DFT results

Formula & Space group & Functional & Result \\
\hline
LaFeAsO & P4/nmm & r2SCAN & valence-band hole effective mass within the ab plane 0.54 m_0; hole effective mass along [001] 45 m_0 \\
Pt$_{2}$In$_{14}$Ga$_{3}$O$_{8}$F$_{15}$ & R$\bar{3}$ & r2SCAN & valence-band hole effective mass within the ab plane 5.1 m_0 \\
Al(OH)$_{2}$Br·2H$_{2}$O & C2/c & r2SCAN+rVV10 & hole effective mass at 6 degrees from the direction perpendicular to the bc plane 12 m_0; hole effective mass along b 14 m_0; m* of holes at 6° from the c-axis 25 m_0 \\
CsFe$_{2}$PdBr$_{8}$ & P1 & r2SCAN+U+rVV10 & hole mass 3° off [110] 2.5 m_0; hole mass 3° off [1$\bar{1}$0] 3.9 m_0 \\
T′-phase Eu$_{2}$CuO$_{4}$ & - & r2SCAN & valence-band hole effective mass within the ab plane 2.1 m_0; hole effective mass along [001] 8.4 m_0 \\
K3LiPb3O8 & R-3m & r2SCAN & valence-band hole effective mass within the ab plane 8.3 m_0; hole effective mass along [001] 38 m_0 \\
TbDy$_{2}$YN$_{4}$ & P2/m & r2SCAN & hole effective mass along b 0.48 m_0; hole mass 8° off [101] 0.50 m_0; hole mass 8° off [10$\bar{1}$] 0.51 m_0 \\
Bi2AlS4I & C2/m & r2SCAN+rVV10 & hole effective mass along b 0.42 m_0; hole effective mass at 13 degrees from the direction perpendicular to the bc plane 6.0 m_0; m* of holes at 13° from the c-axis 20 m_0 \\
Mn3TeO8 & C2/m & r2SCAN+U+rVV10 & hole mass 18° off [10$\bar{1}$] 0.66 m_0; hole effective mass along b 1.7 m_0; hole mass 19° off [101] 7.3 m_0 \\
Cs$_{2}$KAlBi$_{2}$ & Ibam & r2SCAN+rVV10 & hole effective mass along [001] 0.66 m_0; a-axis hole mass m$_{h}$,a 1.2 m_0; hole effective mass along b 4.5 m_0 \\
La2TaO4Cl3 & Pmmn & r2SCAN & a-axis hole mass m$_{h}$,a 2.0 m_0 \\
KZn(BH4)3 & R3 & r2SCAN & valence-band hole effective mass within the ab plane 2.0 m_0; hole effective mass along [001] 5.8 m_0 \\
Ag2(HF)2(HF2)F2 & C2/c & r2SCAN & hole effective mass along b 5.1 m_0; hole effective mass at 6° from the c* axis 10 m_0; hole effective mass m$_{h}$* at 6° from [100] 24 m_0 \\
Rb$_{6}$CaO$_{4}$ & P6$_{3}$mc & r2SCAN & valence-band hole effective mass within the ab plane 4.9 m_0; hole effective mass along [001] 3.2 m_0 \\
LiP & P2$_{1}$2$_{1}$2$_{1}$ & r2SCAN & hole effective mass along b 0.37 m_0; hole effective mass along [001] 0.73 m_0; a-axis hole mass m$_{h}$,a 0.86 m_0 \\
Na$_{2}$Gd$_{2}$MgSi$_{4}$O$_{12}$F$_{2}$ & P2$_{1}$/c & r2SCAN & hole effective mass at 6 degrees from the direction perpendicular to the bc plane 4.3 m_0; m* of holes at 6° from the c-axis 8.0 m_0; hole effective mass along b 21 m_0 \\
PS & P21/c & r2SCAN+rVV10 & hole effective mass along b 0.79 m_0; m$_{h}$* (⊥ bc plane) 1.4 m_0; hole effective mass along [001] 3.7 m_0 \\
C$_{14}$H$_{21}$NO$_{3}$ & P2$_{1}$ & r2SCAN+rVV10 & hole effective mass along b 5.9 m_0; hole effective mass at 2 degrees from the direction perpendicular to the bc plane 41 m_0 \\
BaZn2(AsO4)2 & P21/c & r2SCAN & hole mass 10° off [10$\bar{1}$] 26 m_0; hole mass 14° off [101] 32 m_0; hole effective mass along b 36 m_0 \\
KCu$_{2}$CrCl$_{8}$ & P$\bar{1}$ & r2SCAN+U+rVV10 & a-axis hole mass m$_{h}$,a 1.6 m_0 \\
MnF5 & Pbcm & r2SCAN+U+rVV10 & hole effective mass along [001] 2.4 m_0; a-axis hole mass m$_{h}$,a 6.5 m_0; hole effective mass along b 8.8 m_0 \\
CsScP$_{2}$Se$_{4}$S$_{3}$ & C2 & r2SCAN+rVV10 & hole mass 2° off [101] 1.2 m_0; hole effective mass along b 2.0 m_0; hole mass 14° off [10$\bar{1}$] 5.2 m_0 \\
Cs3PrAc2Se6 & C2/m & r2SCAN+rVV10 & a-axis hole mass m$_{h}$,a 0.97 m_0; hole effective mass along b 0.98 m_0; effective hole mass along the ab-plane normal 3.0 m_0 \\
Ac$_{2}$MnSnO$_{6}$ & C2/m & r2SCAN+U & hole effective mass at 3 degrees from the direction perpendicular to the bc plane 0.92 m_0; m* of holes at 3° from the c-axis 1.7 m_0; hole effective mass along b 1.7 m_0 \\
C$_{10}$H$_{15}$AuClOP & P$\bar{1}$ & r2SCAN+rVV10 & hole effective mass along [001] 1.2 m_0; hole effective mass at 3 degrees from the direction perpendicular to the bc plane 29 m_0 \\
LiUI$_{4}$Br$_{2}$ & C2/m & r2SCAN+rVV10 & hole effective mass along b 1.5 m_0; hole mass 12° off [10$\bar{1}$] 2.6 m_0; hole mass 11° off [101] 4.0 m_0 \\
C$_{2}$H$_{8}$CaN$_{8}$O$_{6}$ & C2/c & r2SCAN+rVV10 & hole effective mass along b 6.4 m_0; hole effective mass at 5 degrees from the direction perpendicular to the bc plane 8.6 m_0; m* of holes at 5° from the c-axis 25 m_0 \\
V$_{2}$WO$_{8}$ & Cm & r2SCAN & hole effective mass along [001] 1.2 m_0; hole effective mass along b 3.0 m_0; a-axis hole mass m$_{h}$,a 13 m_0 \\
SrYAuS$_{3}$ & P2$_{1}$/m & r2SCAN & hole effective mass along b 0.23 m_0; a-axis hole mass m$_{h}$,a 1.2 m_0; effective hole mass along the ab-plane normal 6.2 m_0 \\
tetragonal double perovskite Sr$_{2}$CaWO$_{6}$ & - & r2SCAN & valence-band hole effective mass within the ab plane 3.5 m_0; hole effective mass along [001] 16 m_0 \\
Ta(NH$_{3}$)$_{3}$F$_{5}$ & P2$_{1}$/c & r2SCAN+rVV10 & hole effective mass along b 5.7 m_0; a-axis hole mass m$_{h}$,a 9.6 m_0 \\
C$_{8}$H$_{8}$Ag$_{2}$N$_{4}$O$_{5}$S & P$\bar{1}$ & r2SCAN+rVV10 & hole effective mass m$_{h}$* at 8° from [100] 8.8 m_0; hole mass 16° off [1$\bar{1}$1] 23 m_0; hole mass 21° off [1$\bar{1}$$\bar{1}$] 35 m_0 \\